First-principles data

crystal; functional; remark; result
Fm-3m Mg2Si(111) on R-3m YOF(0001); r2SCAN+rVV10; -; "work of separation W_sep 0.436 J m⁻²; shortest nearest-neighbour distance across the interface 2.13 Å; interfacial dipole 1.13 eV"
Ta2N(0001) [P-31m] on a W(110) [Im-3m] substrate, lattice match 2; r2SCAN+rVV10; -; "work of separation W_sep 6.70 J m⁻²; shortest nearest-neighbour distance across the interface 2.74 Å; work function of the film minus that of the substrate -0.00872 eV"
Ga2O3(0001) [R-3c] on a Mg4Nb2O9(0001) [P-3c1] substrate; r2SCAN+rVV10; -; "work of separation W_sep 2.46 J m⁻²; shortest nearest-neighbour distance across the interface 2.10 Å; interfacial dipole 2.16 eV"
R-3m TlBiS2(0001) on P63/mmc MoTe2(0001); r2SCAN+rVV10; -; "work of separation W_sep 0.206 J m⁻²; shortest nearest-neighbour distance across the interface 3.54 Å; interfacial dipole -0.00549 eV"
Co2Si(100) [Pnma] on a CdSe(11-20) [P63mc] substrate; r2SCAN+rVV10; this method failed a lab check: work of separation; work of separation W_sep 1.90 J m⁻²
SrBi2O4(100) [C2/m] on an YAlO3(100) [Pnma] substrate, lattice match 2; r2SCAN+rVV10; -; "work of separation W_sep 0.629 J m⁻²; shortest nearest-neighbour distance across the interface 2.21 Å; interfacial dipole -0.687 eV"
Ni3Sn4(100) [C2/m] on a HfSiO4(101) [I41/amd] substrate, lattice match 2; r2SCAN+rVV10; this method failed a lab check: work of separation; work of separation W_sep 1.43 J m⁻²
SrNiF6(11-20) [R-3m] on a Na2S(111) [Fm-3m] substrate; r2SCAN+rVV10; -; "work of separation W_sep 0.933 J m⁻²; shortest nearest-neighbour distance across the interface 2.23 Å; interfacial dipole 3.24 eV"